At the rev-vdW-DF2 level, the reaction ZrCp2Cl* → ZrCpCl* + (Cp)* on Si-terminated ZrSi2(021) (axes c < a < b) (remark: this method puts whole depositions too far uphill) shows a reaction energy (each species adsorbed separately) of -0.49 eV.
At the DD-PBE0 on HSE06 geometries level, interstitial H next to interstitial H in ZrSiO4 (I41/amd) (charge +1, spin 1/2, about C1 symmetry, nucleus: O with 1 Si at 1.61 Å and 2 Zr at 2.16 to 2.21 Å, 2.16 Å from the atom with the most spin) (remark: this charge is never the stable one) shows an isotropic ¹⁷O hyperfine coupling a of 1.87 MHz, an axial ¹⁷O hyperfine coupling b (A∥ = a + 2b) of -2.33 MHz and a net spin on the atom (in its Voronoi cell) of 0.040 electrons.
At the r2SCAN+rVV10 level, 2H-MoSe<sub>2</sub> (space group P63/mmc) with Ti replacing 4.17% of the Mo atoms (6.7×10²⁰ cm⁻³) (layered bulk, ordered array of neutral dopants, undoped r2SCAN+rVV10 cell) (remark: not checked against measurements; rough, as the carriers share unlike valleys) shows a mean linear lattice strain if the cell were freed of -0.017 %, a lattice strain along c if the cell were freed of -0.845 %, a lattice strain perpendicular to c if the cell were freed of 0.397 %, a linear lattice strain per dopant density of -0.25 Å³ and a computed change in the band gap from the dopants' lattice strain alone of -0.049 eV.
At the RPBE level, Si diffusion along the coincidence interface of Rh(111) with β-Si<sub>3</sub>N<sub>4</sub>(0001) (commensurate 25:3 interface supercell, rotated 30°, Si<sub>3</sub>N<sub>4</sub> strained 2%/2%) (remark: the same calculation in r2SCAN missed its lab check; an idealized interface) shows an energy of the substitutional Si above the most stable state of Si there of 0.00 eV, an energy of the pair of substitutional Si and a vacancy on Rh sites above the most stable state of Si there of 0.86 eV and an energy of the Si interstitial or interstitialcy above the most stable state of Si there of 0.89 eV.
According to HSE06 on r2SCAN geometries, an O atom (bonded to 2 In, 1 Ga and 1 Zn; to 2 In and 1 Ga without the defect; 3.34 Å from the defect) at an O vacancy (charge 0; the missing O was bonded to 1 In and 2 Ga; nearest metals Ga at 1.6 Å, Ga at 1.8 Å, In at 2.5 Å, Ga at 3.0 Å and Zn at 3.2 Å) in amorphous mixed oxide of indium, gallium and zinc in the atomic proportions 1:3:2 (remark: such values missed their lab check; a learned potential made the glass) has a quadrupole coupling C_Q of ¹⁷O of 4.05 MHz.
At the hybrid DFT (HSE06) level, Si dangling-bond defect of the Si_2O≡Si type near the interface of HfSiO<sub>4</sub> on Si(001) (0.7 Å into the Si from interface 1, the upper (001) face of Si against HfSiO4, total charge 0, reaction: Si• + HF → Si-F + H) (remark: one path at one site in one model; not checked against measurements) shows a reaction energy from separated reactants to separated products of -0.08 eV.
At the dielectric-dependent r2SCAN hybrid on r2SCAN geometries level, Ni replacing Ga at the As-core Frank partial of vacancy type in gallium(III) arsenide (No. 216) (b = 1/3⟨111⟩, ξ = ⟨110⟩, SF plane (111), best core geometry from the search, supercell length 16.0 Å per defect along the line) (remark: the same calculation in r2SCAN missed its lab check in Si; includes the potential of a charged line, which depends on the cell) shows a binding energy to the dislocation (positive if they attract, charge -1) of 0.46 eV.
At the transition-state theory on r2SCAN+rVV10 level, the ligand transfer Cl* + HCOOH → HCOO* + HCl, which hands HCOO to a top Cu atom (originally bonded to 3 Cl) on CuCl(110) (1.60 nm² surface cell) (remark: this method missed its lab check on barriers; a lower path may exist; the whole slab distorted, so it may not be the real surface) shows a log10 of the rate of crossing the barrier in s⁻¹ (from the gas at 1 Torr, per free site, 150 °C) of -5.1, a log10 of the rate of crossing the barrier in s⁻¹ (from the gas at 1 Torr, per free site, 250 °C) of -3.9, a log10 of the rate of crossing the barrier in s⁻¹ (from the gas at 1 Torr, per free site, 350 °C) of -3.1, a log10 of the rate constant of crossing the barrier in s⁻¹ (from the adsorbed state, 150 °C) of -1.3, a log10 of the rate constant of crossing the barrier in s⁻¹ (from the adsorbed state, 250 °C) of 1.3 and a log10 of the rate constant of crossing the barrier in s⁻¹ (from the adsorbed state, 350 °C) of 3.0.
At the rev-vdW-DF2//r2SCAN+rVV10 level, the removal of one surface atom as GeF4(g) on initially bare rutile-phase GeO<sub>2</sub>(110) with O replaced by F (2 F per O) at an areal density of 3.7 O nm⁻² (1.07 nm² surface cell) (remark: not checked against measurements; an upper bound; sensitive to the slab's thickness) shows a removal energy (at the easiest site found, with any ligands taken from the surface) of 2.96 eV.
According to DFT (r2SCAN), an O atom (bonded to 3 In and 1 Zn; 3.50 Å from the defect) at an O vacancy (charge 0; the missing O was bonded to 2 In and 2 Ga; nearest metals In at 1.9 Å, Ga at 2.1 Å, Ga at 2.2 Å, In at 2.4 Å and Zn at 2.9 Å) in amorphous mixed oxide of indium, gallium and zinc in the atomic proportions 2:1:2 (remark: not checked against measurements; a learned potential made the glass; it may ionize in a larger cell; with the core hole its sign may differ) has an initial-state O 1s binding-energy shift (relative to its element's mean in the defect-free film) of 0.33 eV and an initial-state O 1s binding-energy shift (relative to the same atom without the defect) of 0.10 eV.
At the optB88-vdW//rev-vdW-DF2 level, CH<sub>3</sub>CH<sub>2</sub>I* → CH<sub>3</sub>CHI* + H* on Rh(111) already carrying 6.0 × 10¹⁴ Cl adatoms/cm² (surface cell area 1.01 nm²) (remark: the same calculation in rev-vdW-DF2 missed its lab check on clean surfaces' barriers; the clean surface's value is doubtful) shows an energy of the transition state less that on the clean surface, both relative to the gas of 0.84 eV.
According to rev-vdW-DF2, the band of the Si-H stretch of SiH3 bonded to O (the highest in wavenumber of 3 such; one mode per cell) at the reacting site before the step O-SiH3* + H2O → O-SiH2(OH)* + H2 (earlier: SiH3(NiPr2) binds at O-H and loses NiPr2 as HNiPr2) on a-InGaZnO<sub>4</sub> with 6.9 surface OH sites per nm² (cell area 1.2 nm²) (remark: one small patch, and a learned potential made the glass) has a mean length of the stretching bonds of 1.491 Å.
At the DFT (LDA) level, Al/W co-substituted Pca2₁ HfO<sub>2</sub> (Al on 12.5% of cation sites, W on 6.25% of cation sites) (unstressed, one Hf<sub>26</sub>Al<sub>4</sub>W<sub>2</sub>O<sub>64</sub> SQS, uniform polarization inversion, polar → tetragonal → reversed polar) (remark: the same calculation in r2SCAN+rVV10 missed its lab check; probably an upper bound; the tetragonal structure is distorted; real films switch at far lower fields) shows an intrinsic coercive field from the path's steepest slope (forward) of 12.7 MV/cm and an intrinsic coercive field from the path's steepest slope (backward) of 25.7 MV/cm.
According to DFT (r2SCAN), Mg at the coincidence interface of Rh(111) with Si-terminated 3C-SiC(111) (substituting for Rh 1.0 Å from the interface plane, one solute atom per 0.75 nm², matched at 4:3 surface cells, rotated by 30°, SiC strained by 0.7% and 0.7%) (remark: not checked against measurements; an idealized interface, with no sites tried inside the SiC) has a segregation energy from a substitutional site in bulk Rh (negative if bound) of -0.33 eV.
According to a mean-field microkinetic model on optB88-vdW//rev-vdW-DF2 (worse than guessing on published processes), three-step thermal ALD of NiAl on the Al/Ni-terminated (110) surface of NiAl with Ni(CO)<sub>4</sub>, Al(N(CH<sub>3</sub>)<sub>2</sub>)3 and H<sub>2</sub> dosed in that order (doses: 10 Pa for 2 s then 100 Pa for 10 s then 100 Pa for 10 s, with 5 s purges) (remark: this model missed its lab check; growth from the precursor alone may be false; the model has no sink for the precursor's carbon, so any that stays limits growth; unlimited, CVD-like growth from an endless supply of gas, off the film's composition, with solid Al2O3 favoured) has a net Al growth per cycle (400 °C) of 25000 atoms/nm² and a net Ni growth per cycle (400 °C) of 160000 atoms/nm².
According to r2SCAN on r2SCAN+rVV10 geometries, Er in place of Al at the 180° domain wall on (11-20) in wurtzite AlN (the armchair inversion boundary, charge 0, one defect per 107 Å² of wall) (remark: not checked against measurements) has a binding energy to the wall (positive if they attract) of 0.032 eV and a size of its energy difference between the two domains of 0.000 eV.